Simulation summary

When the reaction SiI2* → SiI* + I* on Si-terminated IrSi(011) (axes b < a < c) is calculated with rev-vdW-DF2, the stretched Si-I bond length in the TS geometry (bond breaking) is 3.04 Å, the abs(ν_imag) at the TS, rigid slab is 25 cm⁻¹, the net charge on the adsorbate at the saddle point (Bader partitioning) is 0.34 e and the ΔZPE‡ (forward) is -0.02 eV.
We ran rev-vdW-DF2 on the elementary step CH₃C(C)NC* + * → CH₃CC* + CN* on Ni(111) (remark: not checked against measurements) and found that its ΔE_rxn (species adsorbed separately) is 0.08 eV.
We ran ωB97M-V/SMD//B3LYP-D4 with no outer waters on the [Ir(OH)₅(H₂O)]²⁻ anion in water (octahedral, singlet) and found that its lowest Ir–OH Wiberg bond index is 0.42, its max Wiberg BO for Ir–hydroxo bonds is 0.52 and its Wiberg bond index (WBI) of the Ir–water bond is 0.26.
When the etch step (*N)2Si(OH)2 + H2O(g) → (*N)Si(OH)3 + *NH (H2O breaking the Si-N back bond; once the site has reacted with 1 H2O; the site also has a dative bond to *NH2) on β-Si₃N₄(0001) surface with 6.0 NH₂ and 6.0 NH groups per nm² (1.50 nm² cell) is calculated with rev-vdW-DF2//r²SCAN+rVV10 (remark: not checked against measurements; other bonds change too), the reaction energy relative to the separated reactants is -1.27 eV and the energy of reaction at the most stable site found, referenced to the separated reactants is -1.52 eV.
When substitutional Mo on one Te site with an adjacent Te vacancy on the opposite side of free-standing monolayer 2H-MoTe₂ is calculated with rev-vdW-DF2 (remark: such values missed their lab check), the double donor level (2+/+) above Ev is -0.46 eV, the double donor level (2+/+) below Ec is 1.57 eV, the ε(+2/+1) vs. vacuum is -5.54 eV, the donor level (+/0) above Ev is 0.04 eV, the donor ionization energy (+/0) is 1.06 eV and the ε(+1/0) vs. vacuum is -5.04 eV.
We ran ωB97M-V without VV10//ωB97X-D3(BJ) on gaseous RhS (name: rhodium monosulfide) and found that its permanent electric dipole moment is 3.79 D.
We ran ωB97M-V/SMD//B3LYP-D4 on the first intermediate in the aqueous cleavage of the Si-Ge bond of SiH2(GeH3)-GeH3 (a cluster model of SiGe) by OH⁻ with N(CH3)4⁺ (3 further explicit waters, etchant at 1 mol/L, its parts already together, associative path; at this point: adduct) and found that its Si-Ge Wiberg bond order (bond to the leaving group) is 0.51, its IAO net charge q(Si) of the central atom is 0.69 e, its intrinsic atomic orbital (IAO) charge of the departing germanium is -0.17 e and its Si–O Wiberg index for the newly created bond is 0.49.
When a perovskite cell of 8 BaTiO₃ units with co-substitution of 1 Ti by Ga and 1 O by F (lowest arrangement found, stress-free, space group Cm, pseudocubic axes a ≤ b ≤ c) is calculated with LDA (remark: not checked against measurements; includes local shifts around the defects), the average a-axis polar displacement of titanium atoms is 0.019 Å, the avg. Ti polar shift ∥ b is 0.019 Å and the mean polar off-centring of titanium along the c axis is 0.128 Å.